{"formula": "Ge₂N₂O", "sg": "Cm, no. 8", "case": "Li_Ge defect, 1 in every 12 substituted", "xc": "r2SCAN+D3(BJ)-ATM", "remark": "doubtful: it includes the strain energy of another functional's geometry", "substitutional energy [eV]": 5.21}
{"formula": "SnTi₂N", "sg": "P6₃/mmc, no. 194", "case": "As_Sn defect, 1 in every 8 substituted", "xc": "OFR2", "remark": "doubtful: it includes the strain energy of another functional's geometry", "substitutional energy [eV]": -0.26}
{"formula": "1T-PtSe2", "sg": "P-3m1", "case": "Ir substituting for Pt, 1 in 18", "xc": "DFT (LDA)", "remark": "doubtful: it includes the strain energy of another functional's geometry", "substitutional energy [eV]": -0.02}
{"formula": "pentatantalum trisilicide", "sg": "Fmmm, no. 69", "case": "Co_Si defect (site 1 of 3), 1 in every 12 substituted", "xc": "AM05", "remark": "doubtful: it includes the strain energy of another functional's geometry", "substitutional energy [eV]": 1.77}
{"formula": "InPt₄Y₂Ge₃", "sg": "C222, no. 21", "case": "Sn_Ge defect (8-fold site), 1 in every 9 substituted", "xc": "DFT (r2SCAN)", "substitutional energy [eV]": -0.17}
{"formula": "enargite-type copper selenophosphate", "case": "Pt_Cu defect (site 2 of 2), 1 in every 12 substituted", "xc": "SCAN+rVV10", "remark": "doubtful: it includes the strain energy of another functional's geometry", "substitutional energy [eV]": 1.22}
{"formula": "Zn₂Mg₂CsAs₃", "sg": "P4̄m2, no. 115", "case": "Sr_Cs defect, 1 in every 4 substituted", "xc": "AM05", "remark": "doubtful: it includes the strain energy of another functional's geometry", "substitutional energy [eV]": 0.28}
{"formula": "La₄SbSe₃", "sg": "Pmmm, no. 47", "case": "Cl_Se defect (site 2 of 2), 1 in every 12 substituted", "xc": "DFT (LDA)", "remark": "doubtful: it includes the strain energy of another functional's geometry", "substitutional energy [eV]": 0.50}
{"formula": "Al₅Co₂", "sg": "P6₃/mmc, no. 194", "case": "Mo_Al defect (next to 6 Al and 6 Co), 1 in every 20 substituted", "xc": "TM", "remark": "doubtful: it includes the strain energy of another functional's geometry", "substitutional energy [eV]": 1.62}
{"formula": "FeBa₃N₃", "sg": "P6₃/m, no. 176", "case": "Cl_N defect, 1 in every 12 substituted", "xc": "DFT (PBEsol)", "substitutional energy [eV]": -0.73}
{"formula": "Sn₄Ni₂Ca₃", "sg": "C2/m, no. 12", "case": "Sb_Sn defect (9-fold site), 1 in every 16 substituted", "xc": "r2SCAN+rVV10", "substitutional energy [eV]": -0.38}
{"formula": "omega-titanium", "case": "Ni_Ti defect (14-fold site), 1 in every 36 substituted", "xc": "DFT (r2SCAN)", "substitutional energy [eV]": 0.57}
{"formula": "GaCr₆Ge", "sg": "Pm3̄, no. 200", "case": "Pb_Ga defect, 1 in every 4 substituted", "xc": "DFT (PBEsol)", "substitutional energy [eV]": 3.05}
{"formula": "HgGeSb2", "sg": "I-42d", "case": "Al substituting for Ge, 1 in 10", "xc": "PET-MAD-S 1.6 (machine-learned potential)", "substitutional energy [eV]": -0.59}
{"formula": "Pt₂HfMgSr", "sg": "I4̄m2, no. 119", "case": "Pd_Pt defect, 1 in every 10 substituted", "xc": "hybrid DFT (HSE06)", "substitutional energy [eV]": 0.84}
{"formula": "MgLa2Cu4Si3", "sg": "P-4m2", "case": "Ca substituting for Mg, 1 in 4", "xc": "hybrid DFT (HSE06)", "substitutional energy [eV]": 0.78}